Simulation summary

According to ωB97M-V//PBE0-D3(BJ), the gas-phase reaction IrCl(CO)2 + NH3 → Ir(NH2)(CO)2 + HCl (remark: not checked against measurements; the saddle lies below the separated products; a lower saddle may have been missed; the barrier from the reactants' complex may be much higher) has an activation enthalpy at 298 K (one step, from separated reactants) of 49.8 kJ/mol, a Gibbs energy of activation at 298 K and 1 bar (one step, from separated reactants) of 94 kJ/mol, a Gibbs energy of activation at 500 K and 1 bar (one step, from separated reactants) of 125 kJ/mol and a Gibbs energy of activation at 700 K and 1 bar (one step, from separated reactants) of 155 kJ/mol. According to r2SCAN-D4//PBE0-D3(BJ), the gas-phase reaction MoMe6 + NH3 → MoMe5(NH2) + CH4 (remark: not checked against measurements; the barrier from the reactants' complex may be much higher) has an activation enthalpy at 298 K (one step, from separated reactants) of 67.4 kJ/mol. According to ωB97M-V//ωB97X-D3(BJ), the gas-phase reaction SiCl3(CH2CH2CH3) + cyclo[OSiH2OSiH2OSiH2] → SiCl2(CH2CH2CH3)(OSiH2OSiH2OSiH2Cl) (second reactant: a molecular model of a siloxane ring of three Si; surface modeled: silica) (remark: not checked against measurements; part of the path wasn't followed, so the barrier may be higher) has an activation enthalpy at 298 K (from separated reactants, singlet path) of 109.1 kJ/mol. At the PW6B95-D3(BJ)//ωB97X-D3(BJ) level, the gas-phase abstraction Ru(PhEt)(chd) + CH3 → Ru(cyclo[C(CHCH3)CHCHCHCHCH])(chd) + CH4 (PhEt: ethylbenzene, chd: 1,3-cyclohexadiene) (remark: the same calculation in ωB97M-V missed its lab check on activation energies) shows an activation enthalpy at 298 K (from separated reactants, doublet path) of 27.8 kJ/mol. At the CCSD(T)//PBE0-D3(BJ) level, the gas-phase reaction AsH2(NHMe) → AsH + MeNH2 (remark: not checked against measurements; the products need a change of spin) shows an activation enthalpy at 298 K (one step) of 186.5 kJ/mol. At the r2SCAN-D4//PBE0-D3(BJ) level, the gas-phase reaction B(nPr)Cl2 → BHCl2 + propene (remark: the same calculation in ωB97M-V missed its lab check) shows an activation enthalpy at 298 K (one step) of 150.7 kJ/mol. At the PBE0-D3(BJ)//ωB97X-D3(BJ) level, the gas-phase reaction SiCl(CH3)3 + C6H5OH → Si(CH3)3(OC6H5) + HCl (second reactant: a molecular model of a phenolic hydroxyl; surface modeled: an oxidised carbon mask, or a resist) (remark: not checked against measurements) shows an activation enthalpy at 298 K (from separated reactants, singlet path) of 107.6 kJ/mol. At the PBE0-D3(BJ)//ωB97X-D3(BJ) level, the vapor-phase ligand metathesis of WF<sub>6</sub> with SiCl<sub>4</sub> giving WClF<sub>5</sub> and SiCl<sub>3</sub>F (remark: not checked against measurements) shows an activation enthalpy at 298 K (from separated reactants, singlet path) of 137.6 kJ/mol. According to r2SCAN-D4//ωB97X-D3(BJ), the gas-phase reaction Hf(CH3)2Cp2 + SiH3NHSiH3 → Hf(N(SiH3)2)(CH3)2Cp + CpH (second reactant: a molecular model of an imide bridge; surface modeled: silicon nitride) (remark: not checked against measurements) has an activation enthalpy at 298 K (from separated reactants, singlet path) of 110.6 kJ/mol. At the ωB97M(2)//PBE0-D3(BJ) level, the gas-phase reaction SiPh(OMe)3 + HF → SiPhF(OMe)2 + MeOH (remark: not checked against measurements; the barrier from the reactants' complex may be much higher) shows an activation enthalpy at 298 K (one step, from separated reactants) of 50.4 kJ/mol. According to r2SCAN-D4//ωB97X-D3(BJ), the vapor-phase ligand metathesis of MoF<sub>6</sub> with SiH<sub>2</sub>I<sub>2</sub> giving MoF<sub>5</sub>I and SiH<sub>2</sub>FI (remark: not checked against measurements) has an activation enthalpy at 298 K (from separated reactants, singlet path) of 89.3 kJ/mol. According to ωB97M(2)//PBE0-D3(BJ), the gas-phase reaction As(OiPr)3 + H2O → As(OH)(OiPr)2 + iPrOH (remark: not checked against measurements; the barrier from the reactants' complex may be much higher) has an activation enthalpy at 298 K (one step, from separated reactants) of 99.8 kJ/mol. According to ωB97M-V//ωB97X-D3(BJ), the gas-phase reaction Ru(C2H5)Cp(CO)2 + Si(OH)(NH2)3 → Ru(OSi(NH2)3)(C2H5)(CO)2 + CpH (second reactant: a molecular model of a silanol on nitride; surface modeled: silicon nitride) (remark: not checked against measurements; the saddle lies below the separated products; another of the model's groups binds in the highest saddle, which may lie too low; part of the path wasn't followed, so the barrier may be higher) has an activation enthalpy at 298 K (from separated reactants, singlet path) of 78.8 kJ/mol. At the ωB97M-V//PBE0-D3(BJ) level, the gas-phase reaction MoO2F2 + SiH4 → MoO2HF + SiH3F (remark: not checked against measurements) shows an activation enthalpy at 298 K (one step, from separated reactants) of 67.1 kJ/mol, a Gibbs energy of activation at 298 K and 1 bar (one step, from separated reactants) of 108 kJ/mol, a Gibbs energy of activation at 500 K and 1 bar (one step, from separated reactants) of 137 kJ/mol and a Gibbs energy of activation at 700 K and 1 bar (one step, from separated reactants) of 167 kJ/mol. At the PW6B95-D3(BJ)//ωB97X-D3(BJ) level, InCl<sub>3</sub> + HCOOH → In(HCOO)Cl<sub>2</sub> + HCl (gas-phase protonolysis) (remark: the same calculation in ωB97M-V missed its lab check on activation energies; the saddle lies below the separated products) shows an activation enthalpy at 298 K (from separated reactants, singlet path) of -2.3 kJ/mol. According to PW6B95-D3(BJ)//ωB97X-D3(BJ), MoCl<sub>4</sub> + HCOOH → Mo(HCOO)Cl<sub>3</sub> + HCl (gas-phase protonolysis) (remark: the same calculation in ωB97M-V missed its lab check on activation energies) has an activation enthalpy at 298 K (from separated reactants, triplet path) of 22.8 kJ/mol.